Formula & Space group & System & Theory & Remark & Result \\
\hline
W & Im-3m, cubic & Sn randomly substituted for W, concentration of 3.0 per 100 host sites & r2SCAN on PBEsol geometries & - & approximate W share of the projected DOS at the Fermi level 99 %; approximate Sn share of the projected DOS at the Fermi level 1 % \\
CuAl2 & I4/mcm & randomly placed Zn atoms on Al sites, 6.2 per 100 lattice sites, or 9% of the Al sites & r2SCAN on PBEsol geometries & - & approximate Cu share of the projected DOS at the Fermi level 53 %; approximate Al share of the projected DOS at the Fermi level 40 %; approximate Zn share of the projected DOS at the Fermi level 7 % \\
Al3Y & P6_3/mmc, hexagonal & vacancies created by randomly removing Al atoms, defect-to-lattice-site ratio 6.2:100, corresponding to 8% of the aluminum positions & r2SCAN on PBEsol geometries & - & approximate Y share of the projected DOS at the Fermi level 64 %; approximate Al share of the projected DOS at the Fermi level 36 % \\
OsSi & Pm-3m, cubic & Os randomly substituted for Si, 12% Si-site defects, equivalent to 6.1 in every 100 lattice sites, spins initialized ferromagnetically & GGA-PBEsol & relaxed without spin & approximate Si share of the projected DOS at the Fermi level 8 %; approximate Os share of the projected DOS at the Fermi level 92 % \\
RhSi & Pnma, orthorhombic & Cl randomly substituted for Si, defect-to-lattice-site ratio 6.0:100, corresponding to 12% of the silicon positions & r2SCAN on PBEsol geometries & a cell changed shape, which a film might not allow & approximate Si share of the projected DOS at the Fermi level 11 %; approximate Rh share of the projected DOS at the Fermi level 85 %; approximate Cl share of the projected DOS at the Fermi level 4 % \\